formula; space group; system; functional; remark; smallest-magnitude principal value of the ¹³C hyperfine tensor [MHz]; ¹³C hyperfine tensor eigenvalue with the second-largest absolute value [MHz]; A(¹³C) principal value (largest in magnitude) [MHz]; core spin-polarisation contribution to the ¹³C Fermi contact term [MHz]
C; Fd-3m; B on C's site next to Be on C's site, charge 0, spin 1/2, about Cs symmetry, nucleus: C with 4 C at 1.53 to 1.55 Å, 2.41 Å from the atom with the most spin, mean of 2 alike; HSE06; probably depends on the cell's size; 6.74; 6.90; 21.3; -5.05
3C-silicon carbide; F-43m, no. 216; substitutional Au impurity at the Si site (Au_Si), 3C polytype, charge +1, spin 1, about C1 symmetry, nucleus: C with 4 Si at 1.88 to 1.89 Å, 2.92 Å from the atom with the most spin, mean of 3 alike; HSE06; the ground state is unsure; 5.02; 5.06; 11.1; -2.04